crystal  space group  system  theory  remark  result
HfTe3  P21/m, monoclinic  scheme: MBD-FI, parts: layers  HSE06+MBD-FI (on r²SCAN+D4's structures)  -  HSE06+MBD-FI exfoliation energy 23.5 meV/Å²
chalcopyrite CdGeAs2  I-42d, tetragonal  -  HSE06+D3  -  V/N 24.2 Å³/atom
Mg3Cu2O5  C2/m, monoclinic  -  r²SCAN+U  -  maximum local magnetic moment 0.57 μB; net magnetization 0.00 T; magnetic energy difference ΔE = E_other − E_FM (lowest-energy other order) -173 meV per magnetic atom
GaBe2CuTe4  I-4, tetragonal  -  HSE  -  theoretical energy gap 1.62 eV
Al3RuNb2  P63/mmc, hexagonal  (11-20) face  r²SCAN  -  specific surface energy 2.08 J/m^2
Cu2ZrSe3  C2/m  -  r²SCAN  -  high-frequency dielectric constant ε_∞ (r2SCAN) 10.78
Y2GaTe  Cmcm  temperature: 300  Boltzmann equation in PET-OMat, on a structure that the potential relaxed and DFT didn't  without scattering by electrons or spins; metallic, and in good metals electrons carry most of the heat; the lattice part leaves out scattering by electrons, so may be too high  mean phonon thermal conductivity κ_ph at room temperature from the Peierls-Boltzmann equation with a learned interatomic potential 7.60 W m⁻¹ K⁻¹; largest principal value of the lattice thermal conductivity tensor at room temperature (machine learning interatomic potential, phonon BTE) 10.11 W m⁻¹ K⁻¹; κ_L along the lowest-κ direction at room temperature (MLIP, BTE) 3.49 W m⁻¹ K⁻¹; highest-to-lowest directional ratio of lattice thermal conductivity κ_l at room temperature obtained by solving the BTE with a machine learning potential (MLP) 2.90; Tr(κ_L)/3 of the isotope-pure crystal at room temperature from the phonon Boltzmann equation with an ML interatomic potential 7.75 W m⁻¹ K⁻¹; MLIP lattice thermal conductivity in the a direction at room temperature from the phonon BTE 10.11 W m⁻¹ K⁻¹
SnHfO4  P2/c, monoclinic  temperature: 300  Boltzmann equation in r²SCAN  -  Tr(κ_L)/3 at room temperature from DFT (r2SCAN) and the Boltzmann transport equation 15.84 W m⁻¹ K⁻¹; κ_lat along the lowest-conductivity axis (T = 300 K, r²SCAN) 12.81 W m⁻¹ K⁻¹; κ_L,max/κ_L,min (r2SCAN, 300 K) 1.42; mean relative phonon linewidth at room temperature (r2SCAN) 1.1 %; proportion of κ_L due to wave-like phonon tunnelling at room temperature (Boltzmann equation, r2SCAN) 1.94 %